Computed values

Q: What does r2SCAN+rVV10 give for rhombohedral Cu1 F5 K4 (space group R-3m)?
A: The total magnetic moment per atom is 0.0 Bohr magnetons per atom.

Task: estimate the r2SCAN+U result for monoclinic Ni1 O5 Tc2 (space group Cc).
Answer: E_f -1.6 eV/atom

Task: estimate the r2SCAN+rVV10 result for hexagonal Au1 Bi1 Yb1 (space group P6_3mc).
Answer: E_f -0.7 eV/atom

Task: estimate the r2SCAN+rVV10 result for trigonal Bi2 Ge2 Te5 (space group P3m1).
Answer: mean atomic volume 31 Å^3/atom

Q: What does DFT-r2SCAN give for monoclinic F5 Ir1 (space group C2/c)?
A: The maximum local magnetic moment is 0.83 μ_B, the net magnetization is 0.00 T and the energy of the lowest non-ferromagnetic order relative to the ferromagnetic state is -16 meV per magnetic atom.

Task: estimate the a learned potential, which relaxed it where DFT didn't result for orthorhombic B1 H4 Na1 O4 (space group Pba2).
Answer: V (MLIP-relaxed) 8.11 Å^3/atom, formation energy of the structure optimised solely with a machine-learnt potential -1.698 eV/atom and ML-predicted energy above hull at the ML-relaxed geometry 21 meV per atom

Q: What does DFT-PBE give for tetragonal K1 Li2 Te2 (space group I4/mmm)?
A: The total magnetic moment per atom is 0.0 Bohr magnetons per atom.

Q: What does DFT-PBE give for hexagonal Ca1 In1 Li1 Ni3 (space group P6_3mc)?
A: The E_f is -0.2 eV/atom.

Q: What does DFT-PBE give for cubic Co1 Fe2 Ni1 (space group Fm-3m)?
A: The E_f is 0.0 eV/atom.

Q: What does r2SCAN, harmonic give for LiAcZrO4 (space group P4/nmm)?
A: The r2SCAN-calculated lowest optical vibrational frequency at Γ (minus sign for imaginary modes) is 54 1/cm, the largest vibrational wavenumber at the Brillouin-zone centre (r2SCAN, LO shift omitted) is 734 1/cm, the lowest r2SCAN phonon frequency at zone-boundary points q = G/2 (negative if imaginary) is 30 1/cm, the largest imaginary phonon frequency (r2SCAN, given as negative, 0 if none) is 0 1/cm, the highest frequency in the r²SCAN phonon dispersion is 813 1/cm and the phonon DOS centroid (r2SCAN) is 314 1/cm.

Task: estimate the DFT-r2SCAN result for TiTc (space group Pm-3m).
Answer: E_f -0.5 eV/atom

Q: What does DFT-PBE give for tetragonal B1 Be1 Cu2 S4 (space group I-4)?
A: The modulus of rigidity is 44 GPa and the Young's modulus is 114 GPa.

Task: estimate the DFT-r2SCAN result for monoclinic Au2 Gd1 Pd2 (space group C2/m).
Answer: maximum local magnetic moment 7.05 μ_B, net magnetization 0.92 T, absolute DOS spin polarization at E_F 1 % and energy of the lowest non-ferromagnetic order relative to the ferromagnetic state 4 meV per magnetic atom

Task: estimate the DFT-r2SCAN result for TmNiSb (space group F-43m) (remark: 4f moments left out).
Answer: total magnetic moment per atom 0.0 Bohr magnetons per atom

Task: estimate the DFT-r2SCAN result for WNi4P2 (space group P42/mnm).
Answer: mean atomic volume 11 Å^3/atom

Task: estimate the DFT-r2SCAN result for anti-Ruddlesden-Popper Ca4Sb2O (space group I4/mmm).
Answer: mass density 3.90 g/cm³, decomposition energy ΔE_d (compound minus competing phases) -86 meV per atom and cohesive energy (E_coh) 4.18 eV/atom